Calculated properties

r²SCAN on HSE06 geometries gives a Se atom occupying an O lattice site in alpha-quartz silicon dioxide in P3_221 (charge +1, spin 1/2, about C1 symmetry, nucleus: Se with 2 Si at 2.28 to 2.30 Å, part of the defect and with the most spin) a Voronoi spin population of the atom of 0.784 electrons.